1. hydroxylated hexagonal La2O3(0001) surface at a coverage of 10.0 OH nm⁻², O atom (in ClMoO2; bonded to Mo, and to La of the surface; accepting an H bond from O) of the adsorbed product of the step O-H* + MoO2Cl2 → O-MoO2Cl* + HCl, adsorbed at a surface density of 0.83 × 10¹⁴ per cm²: r2SCAN ΔSCF on r2SCAN+rVV10 geometries (remark: not checked against measurements; one of several forms of this termination; the surface is metastable, as it has a lower form; the product may have lower forms) initial-state contribution to the oxygen 1s chemical shift from oxygen bonded to molybdenum in MoO2Cl2 vapour -2.72 eV
2. amorphous InGaZnO4 with 6.9 OH per nm², surface O atom (bonded to Zn, and to Mo of the adsorbate; 0.2 Å below the adsorbate-free surface's top heavy atom) beside intact adsorbed MoF6, coverage 0.86 per nm²: r2SCAN ΔSCF on r2SCAN+rVV10 geometries (remark: its lab check passed, but had no case like this; one small patch, and a learned potential made the glass; the surface is metastable, as it has a lower form; at best metastable, as a reacted form is lower; a bond of the surface opens) O 1s initial-state shift vs. the substrate line 1.67 eV
3. pristine InP (110) facet, O atom (bonded to H and C) of intact adsorbed acetic acid, adsorbed at a surface density of 0.68 × 10¹⁴ per cm²: r2SCAN ΔSCF on r2SCAN+rVV10 geometries (remark: not checked against measurements) initial-state part of the O 1s shift (relative to O bonded to H and C in gaseous AcOH) 0.92 eV
4. α-cristobalite SiO2(101) surface with 4.9 single silanol groups per nm², O atom (in a molecule with no bond to the surface; bonded to C; accepting 2 H bonds from O) of intact adsorbed MeCHO, adsorbed at a surface density of 0.61 × 10¹⁴ per cm²: r2SCAN ΔSCF on r2SCAN+rVV10 geometries (remark: its lab check passed, but had no case like this; at best metastable, as a reacted form is lower) O 1s initial-state shift vs. the substrate line 0.85 eV
5. hydroxylated α-Al2O3(0001) termination with 15.3 μ-OH/nm², surface O atom (bonded to H, and to Sn of the adsorbate; 3.2 Å above the adsorbate-free surface's top heavy atom) beside reacted SnF4 (split into F3HOSn (with OH from the slab, on O) and F (on Al)), adsorbed at a surface density of 0.73 × 10¹⁴ per cm²: r2SCAN ΔSCF on r2SCAN+rVV10 geometries (remark: its lab check passed, but had no case like this; other products may be lower) O 1s initial-state shift vs. the substrate line 1.50 eV
6. hydroxylated (-111) surface of monoclinic ZrO2 with 4.5 bridging OH groups per nm², O atom (in C6H18N3O3Zr; bonded to C and O) of the adsorbed product of the step O-Zr(NMe2)3* + O3 → O-Zr(NMe2)2(NMeCH2-OOOH)* (earlier: Zr(NMe2)4 binds at O-H and loses NMe2 as HNMe2), adsorbed at a surface density of 0.75 × 10¹⁴ per cm²: r2SCAN ΔSCF on r2SCAN+rVV10 geometries (remark: its lab check passed, but had no case like this; the product may have lower forms) O 1s initial-state shift vs. the substrate line 2.98 eV
7. (111) face of silicon whose topmost atoms each carry a single hydrogen atom, O atom (bonded to Ru, and to Si of the surface; one of 2 alike) of intact adsorbed RuO4, adsorbed at a surface density of 0.87 × 10¹⁴ per cm²: r2SCAN ΔSCF on r2SCAN+rVV10 geometries (remark: not checked against measurements; at best metastable, as a reacted form is lower; a bond of the surface opens) initial-state contribution to the oxygen 1s chemical shift from oxygen bonded to ruthenium in RuO4 vapour -1.92 eV
8. Si(001) channel with Al-doped HfO2/SiO2 as gate dielectric, O atom (bonded to 2 Si at 1.60 to 1.64 Å with an angle of 152°; 3.3 Å from the defect's centre; 1.0 Å into the amorphous SiO2 from the Si/SiO2 interface at the channel's upper face) at a Si dangling bond (backed by three Si) (charge 0; spin moment 1 μB; 0.7 Å into the Si from the Si/SiO2 interface at the channel's upper face) in a stack: PBEsol ΔSCF on HSE06 geometries (remark: atoms' shifts narrowly missed their lab check; one small model of the interface) O 1s chemical shift due to initial-state effects, relative to the same atom in the defect-free system -0.03 eV, ΔEB^final(O 1s), screening term only, vs. the same atom without the defect -0.02 eV
9. pristine RuAl (110) facet, O atom (bonded to C; one of 2 alike) of intact adsorbed Cr(CO)6, adsorbed at a surface density of 1.00 × 10¹⁴ per cm²: r2SCAN ΔSCF on r2SCAN+rVV10 geometries (remark: not checked against measurements; at best metastable, as a reacted form is lower) initial-state term of ΔEB(O 1s) relative to O attached to C in Cr(CO)6 gas, after adding the work function Φ of the adsorbate-free surface -0.98 eV
10. Al2O3 on Al0.25Ga0.75N(0001), O atom (bonded to 3 Al at 1.85 to 1.90 Å; 2.4 Å from the defect's centre; 1.3 Å into the amorphous Al2O3 from the interface at the N face (000-1) of Al0.25Ga0.75N) at an O vacancy (charge +1; spin moment 1 μB; 3.2 Å into the amorphous Al2O3 from the interface at the N face (000-1) of Al0.25Ga0.75N) in a stack: PBEsol ΔSCF on HSE06 geometries (remark: atoms' shifts narrowly missed their lab check; one small model of the interface; the glass has partly ordered) O 1s chemical shift due to initial-state effects, relative to the same atom in the defect-free system 0.64 eV, ΔEB^final(O 1s), screening term only, vs. the same atom without the defect -0.14 eV
11. orthorhombic-phase (100) Hf0.5Zr0.5O2 on top of a-SiO2, O atom (bonded to 2 Zr at 2.06 to 2.23 Å and 2 Hf at 2.26 to 2.35 Å; 2.2 Å from the defect's centre; 2.4 Å into the orthorhombic Hf0.5Zr0.5O2 from the interface) at an O vacancy (charge +1; spin moment 1 μB; 3.0 Å into the orthorhombic Hf0.5Zr0.5O2 from the interface) in a stack: PBEsol ΔSCF on HSE06 geometries (remark: atoms' shifts narrowly missed their lab check; one small model of the interface; the alloy is an ordered stand-in) initial-state part of the O 1s shift (relative to the mean line inside the orthorhombic Hf0.5Zr0.5O2 without the defect) 0.43 eV, final-state binding-energy shift ΔE_final of O 1s w.r.t. the interior average of defect-free o-phase Hf0.5Zr0.5O2 -0.06 eV
12. Si0.75Ge0.25(001) channel strained to Si with HfO2/SiO2 as gate dielectric, O atom (bonded to 2 Si at 1.65 to 1.66 Å with an angle of 148°; 1.7 Å from the defect's centre; 0.1 Å into the Si0.75Ge0.25 from the Si0.75Ge0.25/SiO2 interface at the channel's upper face) at a Si dangling bond (backed by one Ge, one O and one Si) (charge 0; spin moment 1 μB; 0.6 Å into the Si0.75Ge0.25 from the Si0.75Ge0.25/SiO2 interface at the channel's upper face) in a stack: PBEsol ΔSCF on HSE06 geometries (remark: atoms' shifts narrowly missed their lab check; one small model of the interface; the alloy is an ordered stand-in; includes this model's interface dipole) initial-state part of the O 1s shift (relative to the mean line inside the amorphous SiO2 on the channel's upper face without the defect) 0.07 eV, final-state (screening) part of the O 1s shift (relative to the mean line inside the amorphous SiO2 on the channel's upper face without the defect) -1.21 eV
13. pristine GaN (10-10) facet, O atom (in ClMoO2; bonded to Mo, and to Ga of the surface) of the adsorbed product of the step MoO2Cl2 → MoO2Cl* + Cl*, adsorbed at a surface density of 1.01 × 10¹⁴ per cm²: r2SCAN ΔSCF on r2SCAN+rVV10 geometries (remark: not checked against measurements; the product may have lower forms) initial-state contribution to the oxygen 1s chemical shift from oxygen bonded to molybdenum in MoO2Cl2 vapour -0.75 eV
14. amorphous HfO2 with a surface OH density of 6.7 nm⁻², O atom (bonded to C) of intact adsorbed CO, adsorbed at a surface density of 0.84 × 10¹⁴ per cm²: r2SCAN ΔSCF on r2SCAN+rVV10 geometries (remark: not checked against measurements; one small patch, and a learned potential made the glass) initial-state contribution to the oxygen 1s chemical shift from oxygen bonded to carbon in CO vapour 0.35 eV
15. H–Ge(100)(2×1) with one Ge–H bond per dimer atom, O atom (in ClMoO2; bonded to Mo; one of 2 alike) of the adsorbed product of the step Ge-H* + MoO2Cl2 → Ge-MoO2Cl* + HCl, adsorbed at a surface density of 0.78 × 10¹⁴ per cm²: r2SCAN ΔSCF on r2SCAN+rVV10 geometries (remark: not checked against measurements; the product may have lower forms) initial-state contribution to the oxygen 1s chemical shift from oxygen bonded to molybdenum in MoO2Cl2 vapour -0.87 eV
16. pristine TiN (100) facet, O atom (bonded to H and C; donating an H bond to N) of intact adsorbed EtCOOH, adsorbed at a surface density of 0.86 × 10¹⁴ per cm²: r2SCAN ΔSCF on r2SCAN+rVV10 geometries (remark: not checked against measurements; at best metastable, as a reacted form is lower) initial-state part of the O 1s shift (relative to O bonded to H and C in gaseous EtCOOH, after adding the adsorbate-free surface's work function) -0.25 eV